HSE06 gives PuLi2NaCl6 [R3, no. 146] a theoretical minimum direct band gap of 3.75 eV.

r2SCAN gives LaPtSi2 [Cmcm] a plasma energy of 4.49 eV, a √⟨v_F²⟩ of 6.89 ×10⁵ m/s, a ρ_0λ product of 17.6 ×10⁻¹⁶ Ω m², a minimum plasma frequency of 3.34 eV, a maximum Drude plasma frequency of 5.04 eV and a resistivity–mean free path product along the best axis of 14.6 ×10⁻¹⁶ Ω m².

r2SCAN gives BaHfOS2 [P4/mmm] a bandgap pressure coefficient α_P of -18.4 meV/GPa, a theoretical volume deformation potential of the band gap a_V of 1.80 eV, a theoretical direct band gap deformation potential ∂E_g,dir/∂ln V of 2.51 eV and a bulk modulus of 97.7 GPa.

r2SCAN gives Rh4La2Sb3 [Cmce, no. 64] a plasma energy of 2.47 eV, a √⟨v_F²⟩ of 2.73 ×10⁵ m/s, a ρ_0λ product of 23.9 ×10⁻¹⁶ Ω m², a minimum plasma frequency of 2.09 eV, a maximum Drude plasma frequency of 2.81 eV and a resistivity–mean free path product along the best axis of 19.4 ×10⁻¹⁶ Ω m².

r2SCAN+rVV10 gives MgBaSbF [P4/nmm, no. 129] a m_e* of 0.39 m₀.

r2SCAN predicts that Pt3Ni2Mn [Cmmm, no. 65] has a principal component of the electric field gradient at the manganese site of -1.85 ×10²¹ V/m², a η_Q(Mn) of 0.28, an abs(C_Q) for Mn of 14.8 MHz and a highest Mn NQR frequency of 4.36 MHz.

r2SCAN+rVV10 predicts that I2BrCl [Cmc21, no. 36] has a theoretical band-gap energy of 1.91 eV.

r2SCAN gives V3Si2 [P4/mbm, no. 127] a V 3d partial density of states at the Fermi level per eV per V atom of 0.91 and a Si 3p partial density of states at the Fermi level per eV per Si atom of 0.046.

r2SCAN+rVV10 gives CrNb2Te6 [C2/m] a principal component of the electric field gradient at the chromium site of 1.36 ×10²¹ V/m², a η_Q(Cr) of 0.18, an abs(C_Q) for Cr of 4.95 MHz, a highest Cr NQR frequency of 2.49 MHz, a principal component of the electric field gradient at the niobium site of 5.39 ×10²¹ V/m² and a η_Q(Nb) of 0.96.

HSE06 gives Mn2CeNa3Se6 [C2/m, no. 12] a theoretical E_g (one spin channel) of 2.28 eV.

r2SCAN gives AgRhHf4 [P4/mmm, no. 123] a Hf 5d partial density of states at the Fermi level per eV per Hf atom of 0.45, a Rh 4d partial density of states at the Fermi level per eV per Rh atom of 0.59 and an Ag 4d partial density of states at the Fermi level per eV per Ag atom of 0.045.

r2SCAN+rVV10 shifted to the HSE06 gap predicts that BeLi2SiTe4 [I-4, no. 82] has a theoretical absorption onset energy minus bandgap of 0.72 eV, a direct-transition absorption onset at α = 10 × 10⁴ cm⁻¹ of 2.98 eV, a direct contribution to the absorption coefficient at 589 nm of 0.00 per μm and an ideal solar conversion efficiency of a 0.5 micron thick PV cell without phonon-assisted absorption of 4.7 %.

r2SCAN gives Ga12Hf3Sc [P4mm, no. 99] a lightness in the CIE L*a*b* color space of 83, an a* of 0.00, a CIE 1976 b* coordinate of 0.00 and a C* value in CIELAB color space of 0.00.

r2SCAN predicts that Mg2Ca2Ba [P4/mbm, no. 127] has an electronic DOS at the Fermi energy of 0.90 per eV per atom.

r2SCAN gives Sn2Nb3HfC2 [P3m1, no. 156] a shear modulus of elasticity of 77.6 GPa, a Young's modulus of elasticity of 201 GPa, a Poisson's ratio (μ) of 0.30, a mass density of 9.21 g/cm^3, a bulk modulus of 165 GPa and a universal anisotropy index (5G_V/G_R + K_V/K_R − 6) of 0.33.

r2SCAN+rVV10 gives CsTe4 [P21/c, no. 14] a B_0 of 18 GPa.

r2SCAN gives AuTc2Zr3 [P4/mmm, no. 123] a mean imaginary dielectric constant ε₂ due to interband transitions at wavelengths of 800 to 2500 nm of 25.

r2SCAN+U gives GaMnCuO4 [P4122, no. 91] an energy above the convex hull of 41 meV/atom and a mass density of 5.81 g/cm^3.

r2SCAN gives TaLi4N3 [Ibca, no. 73] a hole mass along the b-axis of 2.3 m₀, a m_h* (∥ a) of 3.0 m₀ and a c-axis hole effective mass of 3.1 m₀.

r2SCAN gives Zr6NbAu5 [Cmmm] an electronic DOS at the Fermi energy of 0.93 per eV per atom.

HSE06 gives NpOCl3 [P42/mnm, no. 136] a theoretical band-gap energy of 2.67 eV.

r2SCAN predicts that Mg2Ca6Sr [C2/m, no. 12] has a B_0 of 20 GPa.

r2SCAN predicts that CaLa2Rh [R3m] has a bulk modulus of 21.7 GPa.

r2SCAN+rVV10 gives formic acid (CH2O2) a shear modulus of elasticity of 7.8 GPa, a Young's modulus of elasticity of 19.7 GPa, a Poisson's ratio (μ) of 0.26, a mass density of 1.69 g/cm^3, a bulk modulus of 13.2 GPa and a universal anisotropy index (5G_V/G_R + K_V/K_R − 6) of 1.5.